## SiCl4 adsorbate on Si-terminated Mo3Si(110) bearing 5.9 I atoms nm⁻², supercell area of 1.35 nm²
rev-vdW-DF2 results
Cl-Si bond length of the adsorbed species: 2.04 Å

## SiH2Cl2 adsorbate on the Si termination of NiSi2(111) with an existing CH2CHCH2 adlayer (5.2 CH2CHCH2 nm⁻²), supercell area of 1.15 nm²
rev-vdW-DF2 results
remark: the surface itself rearranges; the layer has a lower arrangement that the search missed; the search may have missed a lower arrangement of the layer
Cl-Si bond length of the adsorbed species: 2.06 Å
Si-H bond length of the adsorbed species: 1.48 Å